formula	space group	case	theory	remark	magnetic moment per atom [μB/atom]
GdAlO3	C2/m	-	PBE	-	1.40
LaLu2TiO6	P3m1	-	LDA+U	-	0.10
Rb2AgMnF6	Fm-3m	-	PBE+U	-	0.40
Ba2FeNbO6	P4/mmm	P4/mmm chemical order, 33% hetero-pairs	r2SCAN	not the ground state	0.48
FePdNi2	R3m	-3% uniaxial strain parallel to [0001]	r2SCAN+rVV10	-	1.20
Li2GeVO4	Pmn21	-	PBE+U	-	0.00
perovskite KCoF3	Pm-3m	-	WC	-	0.00
V2WMoTe8	P3m1	(0001) biaxial strain, ε = -1%	rev-vdW-DF2	-	0.14